Computed values

Task: estimate the GGA-PBEsol result for a (010) slab of Ni-In compound Ni7In3 [C2/m] (3.8 Å thick film) (remark: doubtful: the average over energy may be far from the value at the Fermi level itself, and can even change the other way).
Answer: density of states within about 0.2 eV of the Fermi level 1.323 states/eV per atom

Q: What does LDA give for a (110) slab of Mg-Cu-In compound MgCu2In [Fm-3m] (11.1 Å thick film)?
A: The density of states within about 0.2 eV of the Fermi level is 0.290 states/eV per atom.

Q: What does vdW-DF-cx give for a (110) slab of Mn-Co compound Mn3Co [Fm-3m] (7.9 Å thick film)?
A: The density of states within about 0.2 eV of the Fermi level is 1.144 states/eV per atom, the spin polarisation near the Fermi level is -13.59 % and the largest spin moment on one atom is 3.916 μB.

Task: estimate the rev-vdW-DF2 result for NaCl-type thorium(IV) carbide (001) (5.3 Å thick film).
Answer: density of states within about 0.2 eV of the Fermi level 0.272 states/eV per atom

Task: estimate the optB86b-vdW result for a (001) film of La3Pt3P2 (about 8 Å thick (on the ordered crystal's own axes)).
Answer: density of states within about 0.2 eV of the Fermi level 0.665 states/eV per atom

Task: estimate the GGA-PBEsol result for a (010) slab of yttrium aluminum selenide (Y4AlSe2) [Cmcm] (13.2 Å thick film).
Answer: density of states within about 0.2 eV of the Fermi level 0.923 states/eV per atom

Q: What does v2-sregTM give for Co2CaSiP [I4mm]?
A: The density of states within about 0.2 eV of the Fermi level is 0.573 states/eV per atom.

Q: What does HSE03 give for a (11-20) slab of Mg-Pd-Al compound Mg3Pd4Al2 [P-3m1] (8.7 Å thick film) (remark: doubtful)?
A: The density of states within about 0.2 eV of the Fermi level is 0.406 states/eV per atom.

Task: estimate the GGA-PBEsol result for a (110) slab of Co-Ga-Al compound Co4Ga3Al [P4/mmm] (4.0 Å thick film).
Answer: density of states within about 0.2 eV of the Fermi level 1.536 states/eV per atom, spin polarisation near the Fermi level -62.46 % and largest spin moment on one atom 0.835 μB

Task: estimate the r²SCAN result for a (100) slab of Pd-Cu-In compound Pd8Cu2In [C2/m] (13.2 Å thick film) (remark: doubtful).
Answer: density of states within about 0.2 eV of the Fermi level 0.826 states/eV per atom

Q: What does HSE12s give for hafnium lead carbide MAX phase (11-20) (8.3 Å thick film)?
A: The density of states within about 0.2 eV of the Fermi level is 0.385 states/eV per atom.

Task: estimate the r²SCAN+SOC result for YHf2N3 [P-3m1].
Answer: density of states within about 0.2 eV of the Fermi level 0.242 states/eV per atom